Calculated properties

According to harmonic transition-state theory on optB88-vdW//rev-vdW-DF2, the reaction Si2Cl6* → 2 SiCl3* on Si-terminated IrSi(011) (axes b < a < c) precovered with 7.6 Cl per nm² (1.57 nm² cell) (remark: the same calculation in rev-vdW-DF2 missed its lab check on clean surfaces' barriers; the layer rearranges into a higher form than its reference, and a lower one may exist; only an estimate, as no saddle converged; may be too fast, as any rise to the separated fragments isn't counted) has a log10 kf(200 °C) in s⁻¹ of -24.5, a log10 kf(300 °C) in s⁻¹ of -18.2, a log10 kf(400 °C) in s⁻¹ of -13.8 and a log10 γ (reaction probability per gas-phase collision with the surface, no blocking by the layer, 300 °C) of -30.2.
At the harmonic transition-state theory on RPBE//rev-vdW-DF2 level, SiHBr* → SiH* + Br* on the Si-terminated Mo5Si3(110) surface shows a log10 kf(200 °C) in s⁻¹ of 5.6, a log10 kf(300 °C) in s⁻¹ of 6.8, a log10 kf(400 °C) in s⁻¹ of 7.6 and a base-10 logarithm of the per-site reverse rate constant in s⁻¹ at 300 °C and unit coverages of 4.2.
At the harmonic transition-state theory on optB88-vdW//rev-vdW-DF2 level, the reaction AlH3(N(CH3)3)* → AlH2(N(CH3)3)* + H* on Al-terminated θ-CuAl2(001) precovered with 1.1 hfac per nm² (1.83 nm² cell, hfac: hexafluoroacetylacetonate) (remark: the same calculation in rev-vdW-DF2 missed its lab check on clean surfaces' barriers; may be too fast, as any rise to the separated fragments isn't counted) shows a log10 kf(200 °C) in s⁻¹ of 9.1, a log10 kf(300 °C) in s⁻¹ of 9.8, a log10 kf(400 °C) in s⁻¹ of 10.4 and a log10 γ (reaction probability per gas-phase collision with the surface, no blocking by the layer, 300 °C) of 0.0.
According to harmonic transition-state theory on RPBE//rev-vdW-DF2, Si2H6(ads) → SiH3SiH2(ads) + H(ads) on NbSi2(10-12) (Si termination, Br precoverage 6.5 nm⁻²) (surface cell area 1.53 nm²) (remark: the surface itself rearranges; an adsorbed state may be short-lived; the saddle has no imaginary mode on a rigid slab; DFT didn't follow the whole path; the reactant is unbound in this method, so this means little) has a log10 kf(200 °C) in s⁻¹ of -0.6, a log10 kf(300 °C) in s⁻¹ of 1.3 and a log10 kf(400 °C) in s⁻¹ of 2.6.